Calculated properties

compound; space group; case; theory; remark; result
CaTl₂Bi₂; P6₃/mmc; -; PBEsol; -; lowest optical phonon at the zone centre (negative if imaginary) 11.79 cm⁻¹
BaSrRh₂O₆; P3m1; +3.6% biaxial strain in the (0001) plane; r²SCAN; -; "density of states within about 0.2 eV of the Fermi level 0.593 states/eV per atom; energy relative to the unstrained cell 16.05 meV/atom; mean in-plane stress, positive in tension 4.856 GPa"
In5Ga3Te4Se4; P3m1; at 2 GPa; HSE06+D3; -; change in volume -7.301 %
BaLaFe₂O₆; P4/mmm; -; PET-OMat-S (machine-learned potential); without LO-TO splitting; highest zone-center phonon 525 cm-1
ZrNi2In5; I4/mmm; -; r²SCAN; -; formation energy -0.24 eV/atom
Fr₄NaAg₃S₄; C2/m; -; r²SCAN; -; electron effective mass 0.52 m_e
ordered SnS₀.₂Te₀.₈; R3̄m; -1% biaxial strain in the (10-10) plane; GAM; -; volume 34.6 Å³/atom
MnAl₆Ga₂; P6̄2m; -; MACE-MPA-0 (machine-learned potential); -; lowest optical phonon at the zone centre (negative if imaginary) 91.38 cm⁻¹
C₁₆H₄Cl₄N₄; P1̄; +1% biaxial strain in the (001) plane, other dimensions held; r²SCAN+D3(BJ); doubtful; hole mass (harmonic mean over directions) 1.599 m_e
PtIrGeSi; Pm; +0.75% biaxial strain in the (010) plane; r²SCAN; -; volume 15.4 Å³/atom
Hg3SSe2; P3m1; +1% uniaxial strain along [0001]; GAM; -; volume 31.4 Å³/atom
NbRuCoPt; Pmmm; -; SCAN; -; calculated band gap 0.00 eV